Simulation summary

[DD-RSH-CAM] ordered In0.25Al0.75As [P-43m], K substitutional on In (K_In), an ordered alloy: d_min(K–As), q = +2 = 2.96 Å, displacement of K from the lattice site in charge state +2 = 0.92 Å, d_min(K–As), q = +1 = 2.94 Å, displacement of K from the lattice site in charge state +1 = 0.71 Å, d_min(K–As), q = 0 = 2.88 Å, displacement of K from the lattice site in charge state 0 = 0.72 Å